At the r2SCAN level, Cu2HgGeTe2S2(111) (No. 42) (Hg termination above S) shows a vacuum work function of 5.44 eV.

At the r2SCAN level, Sc5HfN4(001) (No. 12) (Sc termination above N and Sc) shows a vacuum work function of 3.63 eV.

According to r2SCAN, the (112) surface of Rh2CrSn (I4/mmm) (ending in Rh2CrSn over Rh2CrSn) has a vacuum work function of 4.49 eV.

At the r²SCAN+rVV10 level, the (010) surface of Ba6Bi3O (Cmc21) (ending in 2 Ba over Ba) shows a vacuum work function of 2.57 eV.

At the r2SCAN level, YScNi2Al(101) (No. 44) (a half layer of Al termination above Sc) shows a vacuum work function of 3.54 eV.

According to r2SCAN, SrZn2Ge2(101) (No. 139) (a half layer of Sr termination above Zn) has a vacuum work function of 2.61 eV.

At the r2SCAN level, Ti6Sn2O(0001) (No. 164) (Sn termination above 3 Ti) shows a vacuum work function of 4.18 eV.

According to r2SCAN, MnCo3Al2(10-11) (No. 164) (3 Co termination above 3 Al) has a vacuum work function of 4.10 eV.

According to r2SCAN, PrPtAl(001) (No. 62) (Pr termination above Pt) has a vacuum work function of 2.86 eV.

According to r2SCAN, Tb3Al2(001) (No. 136) (Al termination above Tb) has a vacuum work function of 3.29 eV.

At the r2SCAN level, A15 Nb3Pt(111) (No. 223) (Pt termination above 3 Nb) shows a vacuum work function of 3.91 eV.

At the r2SCAN level, the (111) surface of Fe3Si (Fm-3m) (ending in half a plane of Fe over Fe and Si) shows a vacuum work function of 3.99 eV.

According to r2SCAN, ScRu6P4(0001) (No. 187) (ScRu3P termination above Ru3P3) has a vacuum work function of 4.32 eV.

According to r2SCAN, WRu3(011) (No. 25) (Ru termination above W) has a vacuum work function of 4.52 eV.

At the r2SCAN level, TaPd2(011) (No. 71) (Pd termination above Ta) shows a vacuum work function of 4.77 eV.

According to r2SCAN, V3Au2(101) (No. 139) (V termination above V) has a vacuum work function of 3.71 eV.

According to r2SCAN, the (10-1) surface of Ti3CO3 (P21/m) (ending in O over O and 3 Ti) has a vacuum work function of 4.20 eV.

According to r2SCAN, rutile CrO2(301) (O termination above Cr) has a vacuum work function of 6.68 eV.

According to r2SCAN, Ta6Mo5Mn(011) (No. 71) (a half layer of Mn termination above Ta) has a vacuum work function of 3.89 eV.

At the r2SCAN level, Mg2Ni3Rh(01-12) (No. 166) (Mg termination above NiRh) shows a vacuum work function of 3.81 eV.

According to r2SCAN, TiPtGa(0001) (No. 194) (Ti termination above PtGa) has a vacuum work function of 3.18 eV.

According to r2SCAN, Sc6InS3(10-2) (No. 11) (ScIn termination above Sc4S) has a vacuum work function of 3.61 eV.

At the r2SCAN level, SrGa2(0001) (No. 191) (a half layer of Sr termination above 2 Ga) shows a vacuum work function of 1.70 eV.

According to r2SCAN, the (10-11) surface of Sr5Al9 (R-3m) (ending in half a plane of Sr over Sr and Al) has a vacuum work function of 2.57 eV.

According to r2SCAN, LaInO(100) (No. 129) (LaInO termination above LaInO) has a vacuum work function of 2.35 eV.

According to r2SCAN, ZrBe5(0001) (No. 191) (3 Be termination above ZrBe2) has a vacuum work function of 4.71 eV.

According to r2SCAN, orthorhombic CaNbO3(010) (CaO termination above O) has a vacuum work function of 1.64 eV.

At the r2SCAN level, ZrNi4Zn(111) (No. 216) (Zn termination above Ni) shows a vacuum work function of 4.73 eV.

According to r²SCAN+rVV10, CaBi2(110) (No. 63) (Ca termination above Bi) has a vacuum work function of 2.94 eV.

At the r2SCAN level, ScPtIn(11-21) (No. 189) (a half layer of Pt termination above 2 Pt) shows a vacuum work function of 4.07 eV.

According to r2SCAN, LaPtIn(0001) (No. 189) (La3Pt termination above Pt2In3) has a vacuum work function of 2.64 eV.

According to r²SCAN+rVV10, YAsTe(102) (No. 62) (a half layer of As termination above As) has a vacuum work function of 4.66 eV.